Simulation summary

Crystal	System	Functional	Remark	Result
Ag–Pt pair (neutral atoms, isolated)	lowest-lying state found, classical elastic scattering, repulsive part of the interaction, vs. relative kinetic energy	scalar-relativistic Hartree-Fock	not checked against measurements	momentum-transfer cross section (at 100 eV) 5.52 Å²; momentum-transfer cross section (at 300 eV) 3.57 Å²; momentum-transfer cross section (at 1000 eV) 2.08 Å²; momentum-transfer cross section (at 3000 eV) 1.18 Å²
Na–Cs pair (neutral atoms, isolated)	lowest-lying state found, classical elastic scattering, repulsive part of the interaction, vs. relative kinetic energy	scalar-relativistic PBE0	not checked against measurements	momentum-transfer cross section (at 100 eV) 3.97 Å²; momentum-transfer cross section (at 300 eV) 2.27 Å²; momentum-transfer cross section (at 1000 eV) 1.13 Å²
Lu–Bi pair (neutral atoms, isolated)	lowest-lying state found, classical elastic scattering, repulsive part of the interaction, vs. relative kinetic energy	scalar-relativistic LDA	not checked against measurements	momentum-transfer cross section (at 100 eV) 5.93 Å²; momentum-transfer cross section (at 300 eV) 3.86 Å²; momentum-transfer cross section (at 1000 eV) 2.26 Å²; momentum-transfer cross section (at 3000 eV) 1.32 Å²
an isolated pair of neutral Y and Ta atoms	lowest electronic state found, classical scattering by the repulsive part of the potential, by centre-of-mass energy	scalar-relativistic MP2	not checked against measurements; far from CCSD(T), as second order isn't enough	momentum-transfer cross section (at 100 eV) 4.90 Å²; momentum-transfer cross section (at 300 eV) 3.21 Å²; momentum-transfer cross section (at 1000 eV) 1.84 Å²; momentum-transfer cross section (at 3000 eV) 1.03 Å²
Li–Au pair (neutral atoms, isolated)	lowest-lying state found, classical elastic scattering, repulsive part of the interaction, vs. relative kinetic energy	scalar-relativistic CCSD(T)	not checked against measurements	momentum-transfer cross section (at 100 eV) 2.20 Å²; momentum-transfer cross section (at 300 eV) 1.19 Å²; momentum-transfer cross section (at 1000 eV) 0.542 Å²; momentum-transfer cross section (at 3000 eV) 0.230 Å²
Ca–Zn pair (neutral atoms, isolated)	lowest-lying state found, classical elastic scattering, repulsive part of the interaction, vs. relative kinetic energy	scalar-relativistic r²SCAN	not checked against measurements	momentum-transfer cross section (at 100 eV) 3.45 Å²; momentum-transfer cross section (at 300 eV) 2.00 Å²; momentum-transfer cross section (at 1000 eV) 1.03 Å²; momentum-transfer cross section (at 3000 eV) 0.519 Å²
Se–Ta pair (neutral atoms, isolated)	lowest-lying state found, classical elastic scattering, repulsive part of the interaction, vs. relative kinetic energy	scalar-relativistic PBE0	not checked against measurements	momentum-transfer cross section (at 100 eV) 4.79 Å²; momentum-transfer cross section (at 300 eV) 3.05 Å²; momentum-transfer cross section (at 1000 eV) 1.71 Å²; momentum-transfer cross section (at 3000 eV) 0.960 Å²
Be–Sr pair (neutral atoms, isolated)	lowest-lying state found, classical elastic scattering, repulsive part of the interaction, vs. relative kinetic energy	scalar-relativistic r²SCAN	not checked against measurements	momentum-transfer cross section (at 100 eV) 2.42 Å²; momentum-transfer cross section (at 300 eV) 1.22 Å²; momentum-transfer cross section (at 1000 eV) 0.516 Å²; momentum-transfer cross section (at 3000 eV) 0.199 Å²
O–Zr pair (neutral atoms, isolated)	lowest-lying state found, classical elastic scattering, repulsive part of the interaction, vs. relative kinetic energy	scalar-relativistic LDA	not checked against measurements	momentum-transfer cross section (at 100 eV) 2.50 Å²; momentum-transfer cross section (at 300 eV) 1.57 Å²; momentum-transfer cross section (at 1000 eV) 0.782 Å²; momentum-transfer cross section (at 3000 eV) 0.350 Å²
an isolated pair of neutral He and Bi atoms	lowest electronic state found, classical scattering by the repulsive part of the potential, by centre-of-mass energy	scalar-relativistic LDA	not checked against measurements	momentum-transfer cross section (at 100 eV) 2.00 Å²; momentum-transfer cross section (at 300 eV) 1.03 Å²; momentum-transfer cross section (at 1000 eV) 0.435 Å²; momentum-transfer cross section (at 3000 eV) 0.172 Å²
H–As pair (neutral atoms, isolated)	lowest-lying state found, classical elastic scattering, repulsive part of the interaction, vs. relative kinetic energy	scalar-relativistic LDA	not checked against measurements	momentum-transfer cross section (at 100 eV) 0.878 Å²; momentum-transfer cross section (at 300 eV) 0.381 Å²; momentum-transfer cross section (at 1000 eV) 0.135 Å²; momentum-transfer cross section (at 3000 eV) 0.0427 Å²
Mg–Zn pair (neutral atoms, isolated)	lowest-lying state found, classical elastic scattering, repulsive part of the interaction, vs. relative kinetic energy	scalar-relativistic LDA	not checked against measurements	momentum-transfer cross section (at 100 eV) 2.87 Å²; momentum-transfer cross section (at 300 eV) 1.70 Å²; momentum-transfer cross section (at 1000 eV) 0.818 Å²; momentum-transfer cross section (at 3000 eV) 0.375 Å²
S–Zr pair (neutral atoms, isolated)	lowest-lying state found, classical elastic scattering, repulsive part of the interaction, vs. relative kinetic energy	scalar-relativistic r²SCAN	not checked against measurements	momentum-transfer cross section (at 100 eV) 3.95 Å²; momentum-transfer cross section (at 300 eV) 2.38 Å²; momentum-transfer cross section (at 1000 eV) 1.16 Å²; momentum-transfer cross section (at 3000 eV) 0.555 Å²
V–Os pair (neutral atoms, isolated)	lowest-lying state found, classical elastic scattering, repulsive part of the interaction, vs. relative kinetic energy	scalar-relativistic ωB97M-V	not checked against measurements	momentum-transfer cross section (at 100 eV) 3.87 Å²; momentum-transfer cross section (at 300 eV) 2.59 Å²; momentum-transfer cross section (at 1000 eV) 1.52 Å²; momentum-transfer cross section (at 3000 eV) 0.830 Å²
S–Ir pair (neutral atoms, isolated)	lowest-lying state found, classical elastic scattering, repulsive part of the interaction, vs. relative kinetic energy	scalar-relativistic r²SCAN	not checked against measurements	momentum-transfer cross section (at 100 eV) 3.93 Å²; momentum-transfer cross section (at 300 eV) 2.54 Å²; momentum-transfer cross section (at 1000 eV) 1.37 Å²; momentum-transfer cross section (at 3000 eV) 0.704 Å²
an isolated pair of neutral Co and In atoms	lowest electronic state found, classical scattering by the repulsive part of the potential, by centre-of-mass energy	scalar-relativistic PBE0	not checked against measurements	momentum-transfer cross section (at 100 eV) 4.36 Å²; momentum-transfer cross section (at 300 eV) 2.71 Å²; momentum-transfer cross section (at 1000 eV) 1.45 Å²; momentum-transfer cross section (at 3000 eV) 0.781 Å²
Co–Pt pair (neutral atoms, isolated)	lowest-lying state found, classical elastic scattering, repulsive part of the interaction, vs. relative kinetic energy	scalar-relativistic MP2	not checked against measurements; less sure, as one determinant describes the pair poorly	momentum-transfer cross section (at 100 eV) 4.14 Å²
Na–Zr pair (neutral atoms, isolated)	lowest-lying state found, classical elastic scattering, repulsive part of the interaction, vs. relative kinetic energy	scalar-relativistic CCSD(T)	not checked against measurements; less sure, as one determinant describes the pair poorly	momentum-transfer cross section (at 100 eV) 3.46 Å²; momentum-transfer cross section (at 300 eV) 1.90 Å²; momentum-transfer cross section (at 1000 eV) 0.946 Å²; momentum-transfer cross section (at 3000 eV) 0.435 Å²
Ar–Ta pair (neutral atoms, isolated)	lowest-lying state found, classical elastic scattering, repulsive part of the interaction, vs. relative kinetic energy	scalar-relativistic r²SCAN	not checked against measurements	momentum-transfer cross section (at 100 eV) 4.30 Å²; momentum-transfer cross section (at 300 eV) 2.61 Å²; momentum-transfer cross section (at 1000 eV) 1.39 Å²; momentum-transfer cross section (at 3000 eV) 0.718 Å²
an isolated pair of neutral B and N atoms	lowest electronic state found, classical scattering by the repulsive part of the potential, by centre-of-mass energy	scalar-relativistic LDA	not checked against measurements	momentum-transfer cross section (at 100 eV) 1.10 Å²; momentum-transfer cross section (at 300 eV) 0.494 Å²; momentum-transfer cross section (at 1000 eV) 0.173 Å²; momentum-transfer cross section (at 3000 eV) 0.0548 Å²
an isolated pair of neutral Na and Lu atoms	lowest electronic state found, classical scattering by the repulsive part of the potential, by centre-of-mass energy	scalar-relativistic PBE0	not checked against measurements	momentum-transfer cross section (at 100 eV) 3.57 Å²; momentum-transfer cross section (at 300 eV) 2.05 Å²; momentum-transfer cross section (at 1000 eV) 1.06 Å²; momentum-transfer cross section (at 3000 eV) 0.530 Å²
Pd–Xe pair (neutral atoms, isolated)	lowest-lying state found, classical elastic scattering, repulsive part of the interaction, vs. relative kinetic energy	scalar-relativistic CCSD(T)	not checked against measurements; less sure, as one determinant describes the pair poorly	momentum-transfer cross section (at 300 eV) 3.56 Å²; momentum-transfer cross section (at 1000 eV) 2.03 Å²; momentum-transfer cross section (at 3000 eV) 1.10 Å²
Y–Zr pair (neutral atoms, isolated)	lowest-lying state found, classical elastic scattering, repulsive part of the interaction, vs. relative kinetic energy	scalar-relativistic Hartree-Fock	not checked against measurements	momentum-transfer cross section (at 100 eV) 5.01 Å²; momentum-transfer cross section (at 300 eV) 3.14 Å²; momentum-transfer cross section (at 1000 eV) 1.67 Å²; momentum-transfer cross section (at 3000 eV) 0.860 Å²
Cl–Mn pair (neutral atoms, isolated)	lowest-lying state found, classical elastic scattering, repulsive part of the interaction, vs. relative kinetic energy	scalar-relativistic MP2	not checked against measurements; less sure, as one determinant describes the pair poorly	momentum-transfer cross section (at 100 eV) 3.04 Å²; momentum-transfer cross section (at 300 eV) 1.81 Å²; momentum-transfer cross section (at 1000 eV) 0.922 Å²; momentum-transfer cross section (at 3000 eV) 0.428 Å²
Ne–Kr pair (neutral atoms, isolated)	lowest-lying state found, classical elastic scattering, repulsive part of the interaction, vs. relative kinetic energy	scalar-relativistic Hartree-Fock	the same calculation in r2SCAN missed its lab check on noble gases' repulsion below 80 eV	momentum-transfer cross section (at 100 eV) 3.08 Å²; momentum-transfer cross section (at 300 eV) 1.75 Å²; momentum-transfer cross section (at 1000 eV) 0.854 Å²; momentum-transfer cross section (at 3000 eV) 0.383 Å²
an isolated pair of neutral S and In atoms	lowest electronic state found, classical scattering by the repulsive part of the potential, by centre-of-mass energy	scalar-relativistic PBE0	not checked against measurements; the basis may hold a barely bound electron too tightly	momentum-transfer cross section (at 3000 eV) 0.622 Å²
an isolated pair of neutral Ar and La atoms	lowest electronic state found, classical scattering by the repulsive part of the potential, by centre-of-mass energy	scalar-relativistic PBE0	not checked against measurements	momentum-transfer cross section (at 100 eV) 4.94 Å²; momentum-transfer cross section (at 300 eV) 2.90 Å²; momentum-transfer cross section (at 1000 eV) 1.43 Å²; momentum-transfer cross section (at 3000 eV) 0.702 Å²
Mo–Bi pair (neutral atoms, isolated)	lowest-lying state found, classical elastic scattering, repulsive part of the interaction, vs. relative kinetic energy	scalar-relativistic MP2	not checked against measurements	momentum-transfer cross section (at 100 eV) 5.87 Å²; momentum-transfer cross section (at 300 eV) 3.73 Å²; momentum-transfer cross section (at 1000 eV) 2.12 Å²; momentum-transfer cross section (at 3000 eV) 1.18 Å²
W–Tl pair (neutral atoms, isolated)	lowest-lying state found, classical elastic scattering, repulsive part of the interaction, vs. relative kinetic energy	scalar-relativistic LDA	not checked against measurements	momentum-transfer cross section (at 100 eV) 5.83 Å²; momentum-transfer cross section (at 300 eV) 3.82 Å²; momentum-transfer cross section (at 1000 eV) 2.27 Å²; momentum-transfer cross section (at 3000 eV) 1.33 Å²
an isolated pair of neutral Ne and In atoms	lowest electronic state found, classical scattering by the repulsive part of the potential, by centre-of-mass energy	scalar-relativistic CCSD(T)	not checked against measurements	momentum-transfer cross section (at 100 eV) 3.46 Å²; momentum-transfer cross section (at 300 eV) 2.03 Å²; momentum-transfer cross section (at 1000 eV) 0.994 Å²; momentum-transfer cross section (at 3000 eV) 0.466 Å²
Na–Ru pair (neutral atoms, isolated)	lowest-lying state found, classical elastic scattering, repulsive part of the interaction, vs. relative kinetic energy	scalar-relativistic MP2	not checked against measurements	momentum-transfer cross section (at 100 eV) 3.38 Å²; momentum-transfer cross section (at 300 eV) 1.96 Å²; momentum-transfer cross section (at 1000 eV) 0.969 Å²; momentum-transfer cross section (at 3000 eV) 0.459 Å²
Sb–Ir pair (neutral atoms, isolated)	lowest-lying state found, classical elastic scattering, repulsive part of the interaction, vs. relative kinetic energy	scalar-relativistic MP2	not checked against measurements	momentum-transfer cross section (at 100 eV) 5.65 Å²; momentum-transfer cross section (at 300 eV) 3.77 Å²